DFT results

hydroxylated (10-10) face of wurtzite-phase ZnO with singly coordinated OH at 3.0 nm⁻², bridging OH at 3.0 nm⁻² and molecular H2O at 3.0 nm⁻², band of the bend of OH bonded to Zn (mixed with the torsion of OH2 bonded to Zn; 4 modes per cell), slab model with a cell area of 1.3 nm²
functional: rev-vdW-DF2
remark: not checked against measurements
infrared band strength per cell for out-of-plane polarisation: 9.0 km/mol

vapor-phase ligand metathesis of Ir(CH2CHCH2)(CO)3 with AlCl3 giving IrCl(CO)3 and Al(CH2CHCH2)Cl2
functional: r2SCAN-D4//ωB97X-D3(BJ)
remark: not checked against measurements
ΔrH(298 K): 81.9 kJ mol⁻¹

NiSi2, {100}-microfaceted close-packed step (A step) on the (111) surface, C1 (fluorite), unreconstructed, vicinal plane: (335), terrace: 12.1 Å wide with a complete Si-Ni-Si top layer, step: one layer high and stoichiometric, edge: most stable in PBEsol at the centre of the chemical potential window, lowest coordination number: 5 (Si), site: Ni with coordination number 5 within 2.80 Å
functional: DFT (PBEsol)
outward displacement from the bulk position normal to the vicinal surface: -0.18 Å
mean bond strain with respect to the bulk crystal: -3.1 %
centre of the occupied d band (εd − EF): -2.53 eV

CH2CH(ads) → CH2(ads) + CH(ads) on RuAl(100) with Al termination
functional: optB88-vdW//rev-vdW-DF2
remark: the same calculation in rev-vdW-DF2 missed its lab check
ETS − EIS, with the adsorbed reactant as initial state: 1.98 eV

Sc adatom on the mixed Al–Sc termination of L1_2-type Al3Sc(211), without reconstruction, thermodynamically most stable termination
functional: RPBE
remark: the same calculation in r2SCAN missed its lab check on pure metals' adatoms; a lower path may exist; uses lower magnetic states in which it wasn't relaxed
migration energy barrier transverse to [01-1]: 1.42 eV
diffusion activation energy Q = E_f + Em across [01-1], stoichiometric crystal at 300 °C: 2.70 eV
migration energy barrier Em across [01-1] with respect to the path's lowest metastable configuration: 1.25 eV

CaPdIn [Pnma], r2SCAN-relaxed structure, b < a < c
functional: HSE06 + Boltzmann transport with a constant relaxation time
remark: the same calculation in r2SCAN missed its lab check on Hall coefficients for a constant mean free path; a component's sign depends on the scattering that is assumed; so anisotropic that a polycrystal's value can lie far from the mean
ordinary RH (B ∥ a, B → 0, 295 K): 5.00 ×10⁻¹⁰ m³/C
initial slope dρ_H/dB of the ordinary Hall resistivity for B ∥ b at 295 K (negative if electron-like): 1.47 ×10⁻¹⁰ m³/C
ordinary Hall coefficient R0 in the low-field limit (T = 295 K, H ∥ c, negative for electrons): 1.59 ×10⁻¹⁰ m³/C
direction-averaged ordinary low-field Hall coefficient RH at 295 K (negative for electrons): 2.69 ×10⁻¹⁰ m³/C

neutral Br atom interacting with a neutral In atom in vacuum, lowest-lying state found, measured from the free-atom dissociation limit
functional: scalar-relativistic CCSD(T)
remark: not checked against measurements
pair interaction energy at an interatomic distance of 1.6 Å: 13.68 eV
pair interaction energy at an interatomic distance of 1.8 Å: 3.594 eV
pair interaction energy at an interatomic distance of 2 Å: -1.109 eV
pair interaction energy at an interatomic distance of 2.2 Å: -3.167 eV

monolayer NbOCl2 in the NbOI2 structure, relaxed from an initially polar configuration at a biaxial strain of +2%
functional: r2SCAN meta-GGA
remark: the same calculation in r2SCAN+rVV10 missed its lab check
polar displacement of the metals along the metal-oxygen chain axis: 0.193 Å